Cu24PaAs7S32 [P-42m, #111] was studied in r2SCANh, where its net moment equals 0.00 μB per atom. Within r2SCAN meta-GGA, Pt5In3 [Pbam, #55] is found to have a net moment of 0.00 μB per atom. Within r2SCAN+rVV10, BiAs3O6 [P4_332, #212] is found to have a net moment of 0.00 μB per atom. Sr2ZnO3 [Immm, #71] was studied in r2SCAN+U, where its net moment equals 0.00 μB per atom.